{"formula": "chalcopyrite CuGaTe2", "sg": "I-42d", "xc": "r2SCANh", "volume [Å³/atom]": 27.2}
{"formula": "CaInF5", "sg": "C2/c", "xc": "r2SCAN", "volume [Å³/atom]": 16.1}
{"formula": "Cs2AuBr5", "sg": "I4mm", "xc": "r2SCAN+rVV10", "volume [Å³/atom]": 37.1}
{"formula": "Zr7TaPd16Ga8", "sg": "Fm-3m", "xc": "r2SCAN", "volume [Å³/atom]": 16.4}
{"formula": "AuZnGa", "sg": "F-43m", "xc": "r2SCAN", "volume [Å³/atom]": 18.4}
{"formula": "MgCd16Zn7Se16S8", "sg": "Pm", "xc": "HSEsol", "volume [Å³/atom]": 24.9}
{"formula": "GaSiTe", "sg": "R-3m", "xc": "r2SCAN", "volume [Å³/atom]": 27.6}
{"formula": "HfTaN", "sg": "P4/nmm", "xc": "r2SCAN", "volume [Å³/atom]": 14.1}